When IrTi₆Sb in Pm3̄ is calculated with r2SCAN meta-GGA, the 5p orbital population per Sb atom (occupied states) is 3.8 and the E_F-referenced center of mass of the occupied Sb 5p partial DOS is -4.13 eV.
We ran r2SCAN meta-GGA on TaY₂C₂ in C2/c and found that its 4d orbital population per Y atom (occupied states) is 2.0, its 5d orbital population per Ta atom (occupied states) is 3.6, its 2p orbital population per C atom (occupied states) is 3.3 and its E_F-referenced center of mass of the occupied C 2p partial DOS is -2.91 eV.
When GaScSr₂O₅ in Cmc2₁ is calculated with r2SCAN meta-GGA, the 2p orbital population per O atom (occupied states) is 5.1 and the barycentre of the filled part of the O 2p band referenced to the valence band edge E_v is -1.48 eV.
When AgSbOSe in P4/nmm is calculated with r2SCAN meta-GGA, the 2p orbital population per O atom (occupied states) is 4.9, the barycentre of the filled part of the O 2p band referenced to the valence band edge E_v is -5.05 eV, the 4p orbital population per Se atom (occupied states) is 4.8 and the barycentre of the filled part of the Se 4p band referenced to the valence band edge E_v is -2.61 eV.
We ran r²SCAN+U on SnMnBa₂O₆ in Fm3̄m and found that its 5p orbital population per Ba atom (occupied states) is 5.9, its barycentre of the filled part of the Ba 5p band referenced to the valence band edge E_v is -9.97 eV, its 3d orbital population per Mn atom (occupied states) is 4.8, its barycentre of the filled part of the Mn 3d band referenced to the valence band edge E_v is -3.95 eV, its 5s orbital population per Sn atom (occupied states) is 0.6 and its barycentre of the filled part of the Sn 5s band referenced to the valence band edge E_v is -6.94 eV.
We ran r2SCAN meta-GGA on InZnPd₆Ba₂ in R3̄ and found that its 5s orbital population per In atom (occupied states) is 1.3, its E_F-referenced center of mass of the occupied In 5s partial DOS is -5.90 eV, its 5p orbital population per In atom (occupied states) is 2.3 and its E_F-referenced center of mass of the occupied In 5p partial DOS is -2.49 eV.
We ran r2SCAN meta-GGA on PtCo₄Zr₅ in P4/mmm and found that its 4d orbital population per Zr atom (occupied states) is 3.1, its E_F-referenced center of mass of the occupied Zr 4d partial DOS is -2.49 eV, its 3d orbital population per Co atom (occupied states) is 7.7, its E_F-referenced center of mass of the occupied Co 3d partial DOS is -2.51 eV, its 5d orbital population per Pt atom (occupied states) is 8.9 and its E_F-referenced center of mass of the occupied Pt 5d partial DOS is -4.22 eV.
When AuV₄C₂S in P6̄m2 is calculated with r2SCAN meta-GGA, the 3d orbital population per V atom (occupied states) is 3.9, the E_F-referenced center of mass of the occupied V 3d partial DOS is -2.95 eV, the 5d orbital population per Au atom (occupied states) is 9.6, the E_F-referenced center of mass of the occupied Au 5d partial DOS is -4.71 eV, the 2p orbital population per C atom (occupied states) is 3.3 and the E_F-referenced center of mass of the occupied C 2p partial DOS is -4.69 eV.
When FeN₂H₆PO₄ in Pnma is calculated with r²SCAN+U, the 2p orbital population per N atom (occupied states) is 4.4, the barycentre of the filled part of the N 2p band referenced to the valence band edge E_v is -4.92 eV, the 1s orbital population per H atom (occupied states) is 0.4 and the barycentre of the filled part of the H 1s band referenced to the valence band edge E_v is -6.32 eV.
When C₂H₄N₈O₂Zn in C2/c is calculated with r²SCAN+rVV10, the 2p orbital population per N atom (occupied states) is 3.4, the barycentre of the filled part of the N 2p band referenced to the valence band edge E_v is -3.71 eV, the 1s orbital population per H atom (occupied states) is 0.4 and the barycentre of the filled part of the H 1s band referenced to the valence band edge E_v is -6.64 eV.
When SnCuLaSe₃ in Cmcm is calculated with r²SCAN+rVV10, the 5d orbital population per La atom (occupied states) is 1.9, the 4f orbital population per La atom (occupied states) is 0.2, the barycentre of the filled part of the La 4f band referenced to the valence band edge E_v is -1.48 eV, the 3d orbital population per Cu atom (occupied states) is 9.7, the barycentre of the filled part of the Cu 3d band referenced to the valence band edge E_v is -1.97 eV and the 5s orbital population per Sn atom (occupied states) is 1.9.
When C₆H₄AgN₃O₃ in P1̄ is calculated with r²SCAN+rVV10, the 2p orbital population per N atom (occupied states) is 3.6, the barycentre of the filled part of the N 2p band referenced to the valence band edge E_v is -4.92 eV, the 1s orbital population per H atom (occupied states) is 0.6 and the barycentre of the filled part of the H 1s band referenced to the valence band edge E_v is -7.17 eV.